Ag2ClBr (Fmm2), (100) surface, 11.2 Å film; HSE06; calculated energy band gap: 3.0 eV
Hf2TiGa2 (#127); HSE06; calculated energy band gap: 0.0 eV
MgScGa (#194), (10-10) surface, 16.4 Å thick film; HSE06; calculated energy band gap: 0.0 eV
ordered In0.5Ga0.5As0.5Sb0.5 (#17), (110) surface, 4.3 Å thick film; PBEsol; calculated energy band gap: 1.2 eV
Cs2AlH5 (P4/mmm); M05-2X; calculated energy band gap: 5.1 eV
Pd3Sb2 (Ibam), (010) surface, 16.3 Å film; HSE06; calculated energy band gap: 0.0 eV
PbS (#194); HSE06; calculated energy band gap: 0.3 eV; vs measured: PbS (phase not stated): band gap 0.41 eV (bulk crystal)
Ta2CrS6 (C2/m), sheet, 1 layer; HSEsol; calculated energy band gap: 0.0 eV
alpha-TeVO4 (#14), (001) surface, 18.1 Å thick film; optPBE-vdW; calculated energy band gap: 0.3 eV
IrSnS4 (#12); HSE06+D3(BJ); calculated energy band gap: 0.0 eV
Al3GaSn4Te4 (Pm); HSE06+D3(BJ); calculated energy band gap: 0.2 eV
BaAu2InBi (I-4m2), (100) surface, 9.4 Å film; HISS+SOC; calculated energy band gap: 0.0 eV